Calculated properties

At the PBEsol on HSE06 geometries level, Mg replacing Si in beta-Si$_3$N$_4$ (#176) (charge -1, spin 1/2, about Cs symmetry, nucleus: N with 2 Si at 1.74 Å and 1 Mg at 2.01 Å, with the most spin) shows an isotropic ¹⁴N hfcc of 13.5 MHz, an axial part b of the ¹⁴N hyperfine interaction (A∥ = a$_{iso}$ + 2b) of 26.1 MHz, a ¹⁴N quadrupole coupling constant e²qQ/h of 3.32 MHz and a Voronoi spin population of the atom of 0.543 electrons.